Simulation summary

compound  symmetry  functional  volume [Å³/atom]
VNi  R-3m  r²SCAN  12